crystal & symmetry & system & functional & remark & result \\
\hline
GaP & F-43m & In on Ga's site at the coherent twin boundary on (111), a rotation twin, charge 0 & r2SCAN (VASP) & - & V_rel (far from the fault) 9.4 Å^3 \\
Co at the Σ9 (111)/(-1-15)[1-10] asymmetric tilt grain boundary in fcc Cu & - & on Cu sites, solute coverage 1.0 atoms/nm² & PBEsol + Landauer transport & the same calculation in r2SCAN missed its lab check on pure metals' clean boundaries; a lower structure may exist; the solute hardly binds there; the solute's site lies off the boundary plane; what a magnetic solute adds depends strongly on the functional; may not be converged & solute-induced increase in specific grain boundary resistance 0.097 fΩ m²; specific resistance (resistance × area) 0.241 fΩ m²; average reflection probability R for electrons incident from the (111) grain 20.7 %; average reflection probability R for electrons incident from the (-1-15) grain 21.9 %; Landauer G/A 0.8841 ×10¹⁵ S/m² \\
InGaZnO4 & P2/m, #10 & defect pair of fluorine at an interstitial site and fluorine at an interstitial site, ordered cation arrangement, most stable geometry at each charge q & DFT (r2SCAN) & not checked against measurements & V_rel (q = -2, EF = VBM) 12.6 Å^3; relaxation volume for q = -2, EF at the CBM 6.3 Å^3; change in formation energy per unit tensile biaxial strain in the (001) plane for charge state -2 with the Fermi level at the valence band maximum -433 meV/%; dE^f/dε under [100] uniaxial tension, charge state -2, EF = EV -87 meV/% \\
Cl-terminated Si(001)-(2×1) & - & reaction SiCl2(g) + Cl* → SiCl3* (insertion in a surface bond) at a surface Ge atom next to Ge, A = 2.36 nm² per surface cell & transition-state theory on ωB97M-V//r2SCAN+rVV10 with a CCSD(T) cluster correction & not checked against measurements & log10 of the rate constant in s⁻¹ from the adsorbed state at 800 °C 9.9 \\
reaction Ru(dmbd)* + O* → Ru* + CH3C(CH2)C(CH3)CH2O* on Ru(10-15) & - & dmbd: 2,3-dimethylbutadiene & rev-vdW-DF2 & the saddle is only one stage's, and another may be higher; DFT didn't follow the whole path & length of the breaking Ru-C bond in the transition state 2.10 Å; C···O distance in the TS geometry (bond making) 2.02 Å; magnitude of the imaginary frequency at the transition state in the rigid-slab approximation 369 1/cm; net atomic Bader charges summed over the adsorbate in the transition state -0.79 e; ZPE difference between transition state and initial state 0.01 eV \\
NbBr5 & Pnma, #62 & - & optB88-vdW//rev-vdW-DF2 & not checked against measurements & ΔfG at T = 200 °C, harmonic, referenced to Nb(s) + Br2(g) at p(Br2) = 1 bar -0.895 eV atom⁻¹; ΔfG at T = 300 °C, harmonic, referenced to Nb(s) + Br2(g) at p(Br2) = 1 bar -0.833 eV atom⁻¹; ΔfG at T = 400 °C, harmonic, referenced to Nb(s) + Br2(g) at p(Br2) = 1 bar -0.771 eV atom⁻¹ \\
alpha-quartz SiO2 & - & silicon-site osmium, total spin moment of 2 μB in the +2 charge state and 1 μB in the +1 charge state & DFT (r2SCAN) & the spin is unsure; such values missed their lab check & effective phonon energy at charge +2, +2/+1 configuration coordinate 23 meV; E(q = +1, Req of q = +2) − E(q = +1, Req of q = +1) 1.35 eV; SHR in charge state +1, from the geometry of charge state +2 37; effective phonon energy at charge +1, +2/+1 configuration coordinate 29 meV; FWHM at 0 K of the luminescence from electron capture by a centre of charge +2 0.58 eV \\
a-In-Zn-O (cation ratio In:Zn = 1:3) & - & O atom (neighbours In at 2.08 Å (which has 5 O), Zn at 2.12 Å (5 O), Zn at 2.15 Å (4 O), In at 2.21 Å (5 O); 2.87 Å from the defect) at an O vacancy (charge +2; the missing O was bonded to 2 In and 2 Zn; nearest metals In at 1.6 Å, Zn at 2.8 Å, In at 2.8 Å, Zn at 3.2 Å and Zn at 3.2 Å), spectral broadening 1 eV, measured ZnO peak used as the energy calibration standard & r2SCAN with a full core hole & not checked against measurements; a learned potential made the glass; includes a lasting rearrangement of the glass & O K-edge absorption cross section at the 1st of 3 peaks 0.83 Mb; σ_abs at O K-edge peak 2 of 3 0.87 Mb; maximum cross-section of the 3rd of 3 peaks in the O K-edge absorption spectrum 0.78 Mb \\
polar dissociation of an isolated SeH(NCO) molecule to Se(NCO)⁺ and H⁻ by electron impact & - & - & PBE0-D3(BJ)//ωB97X-D3(BJ) & not checked against measurements & minimum energy thermochemically required for the reaction at 0 K 11.30 eV \\
c-Si & - & substitutional copper atom, charge -2, spin 1/2, about Cs symmetry, nucleus: Si with 4 Si at 2.36 Å, 7.54 Å from the atom with the most spin, mean of 2 alike & hybrid DFT (HSE06) & - & Voronoi spin population of the atom 0.020 electrons; s-orbital spin population in the atom's PAW sphere 0.002 electrons; p-orbital spin population in the atom's PAW sphere 0.007 electrons; Nd↑ − Nd↓ in the atom's PAW sphere 0.001 electrons \\
Rh(111) whose terrace holds 1.0 Br atoms per nm² & - & etch step *RhBr2 + *Br → RhBr3(g) (the Rh is an adatom, and takes Br from the terrace), surface area of 0.99 nm² per cell & r2SCAN+rVV10 & not checked against measurements; r2SCAN+rVV10's magnetism here may be an artefact & ΔEr to the lowest-energy adsorbed product found 0.28 eV \\
ZrO2 (polar orthorhombic, No. 29) doped with Ga and Ta on 3.12% and 3.12% of the cation sites respectively & - & σ = 0, Zr30GaTaO64 SQS (one configuration), homogeneous P reversal through Pbcm, O anions traversing the metal planes & HSE06 on r2SCAN+rVV10 geometries & not checked against measurements & ferroelectric switching energy barrier 161.9 meV per formula unit \\
fluorinated β-Ga2O3(010), with 2.9 terminal F and 8.7 bridging F per nm² & - & etch step HF(g) → F (on 1 Ga) + H (on 1 O) (HF splitting its H-F bond, starting over Ga and O), simulation cell of 1.37 nm² & r2SCAN+rVV10 & the surface is metastable, as it has a lower form; charges from the smooth valence density & net Bader charge on the atoms originating from the gas at the transition state -0.05 e; combined Bader charge of the atoms originally in the gas phase, with the products still adsorbed -0.06 e \\
CH3CH(CH3)NCH* + O* → CH3CH(CH3)NC* + OH* on Ni(111) & - & - & rev-vdW-DF2 & - & length of the breaking C-H bond in the transition state 1.39 Å; H···O distance in the TS geometry (bond making) 1.25 Å; magnitude of the imaginary frequency at the transition state in the rigid-slab approximation 1535 1/cm; net atomic Bader charges summed over the adsorbate in the transition state -1.01 e; ZPE difference between transition state and initial state -0.18 eV \\
rutile-type TiO2 with 1 Ge substituted for Ti per 8 formula units & - & P1 film, (101) orientation, epitaxially clamped to SnO2, axes of the rutile aristotype & r2SCAN+rVV10 & not checked against measurements; undoped rutile TiO2 comes out much too soft; includes local shifts around the defects & mean polar off-centring of titanium along the a axis 0.063 Å; avg. Ti polar shift ∥ b 0.065 Å; site-averaged Ti polar displacement δc 0.042 Å \\
free-standing (100) film of 6 cation layers cut from body-centred tetragonal (P42/mnm) GaN & - & hkl relative to a 5.5 Å × 5.5 Å × 3.2 Å cell, unpassivated & r2SCAN+rVV10 & not checked against measurements; the k-mesh can miss a band edge & E_vac − E_VBM averaged over both surfaces 5.84 eV; electron affinity E_vac − EC (avg. of both sides) 3.61 eV; calculated band gap Eg (counting any surface states) 2.24 eV \\
Ti_W-V_Se defect pair in a free-standing 2H-WSe2 monolayer & - & - & rev-vdW-DF2 & not checked against measurements & binding energy Eb (neutral defects, positive if bound) 0.10 eV \\
clean W(110) surface & - & reaction TaCl5 → TaCl4* + Cl* at a full inhibitor layer of (dimethylamino)trimethylsilane (bound by SiMe3(NMe2) → SiC5H14N* + ½ H2; 2.0 per nm²), less one molecule per cell,, A = 1.48 nm² per cell & r2SCAN+rVV10 & - & Bader partial charge on the reacting Ta atom in the transition-state structure 1.65 e; Bader partial charge on the reacting Cl atom in the transition-state structure -0.66 e \\
free pair of neutral bromine and cesium atoms & - & lowest state found, positive when the dipole vector (− to +) points toward Cs & scalar-relativistic r2SCAN & - & dipole moment at R = 0.3 Å -1.98 D; dipole moment at R = 0.35 Å -2.63 D; dipole moment at R = 0.4 Å -1.05 D; dipole moment at R = 0.45 Å -1.98 D; dipole moment at R = 0.5 Å 0.19 D; dipole moment at R = 0.6 Å -0.45 D \\
hydroxylated monoclinic HfO2(-111), with 2.3 terminal OH and 2.3 bridging OH per nm² & - & band of the bend of OH bonded to two Hf (the lower in wavenumber of 2 such; 3 modes per cell) at the reacting site before the step O-H* + HfI4 → O-HfI3* + HI, 1.3 nm² cell & DFT (PBEsol) & such values missed their lab check in r2SCAN+rVV10 & intensity-weighted band center in the harmonic approximation 1023 1/cm \\
orthorhombic antipolar Hf0.5Zr0.5O2 (space group No. 61, Pbca) containing beryllium on 3.12% of its cation sites and charge-balancing oxygen vacancies on 1.56% of its O sites & - & fully relaxed Zr16Hf15BeO63 supercell, one special quasi-random structure & DFT (PBEsol) & not checked against measurements & energy relative to the polar orthorhombic Pca2_1 phase -5.1 meV per formula unit \\
amorphous Al2O3 with 7.2 OH per nm² & - & reaction Mo(CO)6 → Mo(CO)5* + CO at a full inhibitor layer of butyl(dimethylamino)dimethylsilane (bound by SiMe2(nBu)(NMe2) + H* → SiC6H15* + C2H7N; 2.7 per nm²), 1.11 nm² cell, gas at 10 Pa & transition-state theory on r2SCAN+rVV10 & not checked against measurements; from a constrained structure, not a true saddle; one patch of a glass that a learned potential made; the slab has a lower form; with estimated vibrations & Arrhenius Ea of the reaction from the adsorbed state at 250 °C 5.76 eV; log10 of the first-order pre-exponential factor for reaction of the adsorbed species in s⁻¹ at 250 °C 12.3; log10 of the first-order rate constant for reaction of the adsorbed species, in s⁻¹, at 250 °C -43.3; log10 of the reaction probability per impingement at T = 250 °C -56.1 \\
β-Si3N4 & - & antisite silicon on the nitrogen sublattice, charge +2, spin 1/2, on the N site with 3 Si at a mean 1.73 Å, about C1 symmetry, nucleus: Si with 3 N at 1.69 to 1.72 Å and 1 Si at 2.21 Å, 2.21 Å from the atom with the most spin & PBEsol on HSE06 geometries & - & Voronoi spin population of the atom 0.026 electrons \\
amorphous In-Ga oxide (In:Ga = 3:1) & - & Ga atom (bonded to 4 O at 1.79 to 1.89 Å), defect-free, quenched sample 3 & HSE06 on r2SCAN geometries & such values missed their lab check; a learned potential made the glass & C_Q(⁷¹Ga) 20.2 MHz \\
free pair of neutral sulfur and arsenic atoms & - & lowest potential curve found, separated-atom asymptote set to zero & scalar-relativistic CCSD(T) & not checked against measurements & pair potential V(r) at r = 0.4 Å 1914.5 eV; pair potential V(r) at r = 0.45 Å 1411.3 eV; pair potential V(r) at r = 0.5 Å 1057.4 eV; pair potential V(r) at r = 0.6 Å 582.5 eV; pair potential V(r) at r = 0.7 Å 335.7 eV; pair potential V(r) at r = 0.8 Å 207.2 eV \\
anatase-type TiO2 doped with 1 Ti-site La and 1 O-site F per 16 formula units & - & lowest in energy of the configurations tested, no applied stress, space group Pm & HSE06 on r2SCAN+rVV10 geometries & not checked against measurements & calculated band gap Eg 3.52 eV \\
gaseous HfCl2(NMe2)⁺ & - & singlet, cation of: dichloro(dimethylamido)hafnium & ωB97X-D3(BJ) & - & Hf(center)–Cl(ligand) distance 2.288 Å; Hf–N distance 1.937 Å; θ(Cl–Hf–Cl) 117 °; Cl–Hf–N interatomic angle 111 ° \\
the aqueous cleavage of the Si-N bond of Si(OH)3-N(SiH3)2 (a cluster model of silicon nitride) by water (helped by H2SO4) & - & 3 further explicit waters, etchant at 1 mol/L, its parts already together, associative path & ωB97M-V/SMD//B3LYP-D4 & this method missed its lab check & electronic energy of the reactant complex relative to the isolated reactants -54.9 kJ mol⁻¹; electronic energy change from the separated reactants to the first transition state (forming the Si-O bond) -19.7 kJ mol⁻¹; electronic energy of INT1 (adduct) relative to the isolated reactants -38.8 kJ mol⁻¹; electronic energy of TS2 (H transfer) relative to the separated reactants -22.0 kJ mol⁻¹; relative electronic energy of the second intermediate (adduct, separated reactants set to zero) -30.0 kJ mol⁻¹; relative electronic energy of TS3 (Si-N scission, separated reactants set to zero) -25.8 kJ mol⁻¹ \\
aqueous conversion of [Ti(PO4)(OH)3(H2O)]²⁻ (distorted octahedral, singlet, ligand bound by 2 phosphoryl O) to [TiO(HPO4)(OH)2]²⁻ (square pyramidal, singlet, ligand bound by 2 phosphoryl O, protonated at phosphoryl O) & - & balanced by liquid water; ligand, in any protonation state: phosphate & PBE0-D3(BJ)/SMD//B3LYP-D4 with no outer waters & not checked against measurements & standard ΔG at 25 °C -2.2 kJ mol⁻¹ \\
self-trapped holes (a peroxide at charge +2) in amorphous In-Ga oxide (In:Ga = 1:5) & - & on atoms within a few Å of an O site at the top of the valence band, originally bonded to Ga at 1.84 Å, Ga at 1.89 Å, Ga at 1.95 Å & DFT (r2SCAN) & a learned potential made the glass; not checked against measurements, and a related check on crystals missed; a single hole may be bound too weakly; one site in one model & charge-state transition level (2+/+) under the CBM 1.64 eV; charge-state transition level (+/0) under the CBM 1.97 eV; charge-state transition level (2+/+) referenced to the VBM 0.40 eV; charge-state transition level (+/0) referenced to the VBM 0.07 eV \\
SiH3N(C(CH3)(NCH3))(CH3)* → Me-amd* + SiH3* on the Co/Si-terminated CoSi(100) surface & - & Me-amd: N,N'-dimethylacetamidinate & RPBE//rev-vdW-DF2 & not checked against measurements & reaction energy with each species adsorbed separately -0.54 eV \\
the gas-phase reaction ZrCl3(OMe) → ZrCl3 + OMe & - & - & a collision-limit estimate on r2SCAN-D4//PBE0-D3(BJ) & not checked against measurements & maximum possible log10 k∞ at 200 °C, k∞ in s⁻¹ -32.9; maximum possible log10 k∞ at 300 °C, k∞ in s⁻¹ -23.9; maximum possible log10 k∞ at 400 °C, k∞ in s⁻¹ -17.6 \\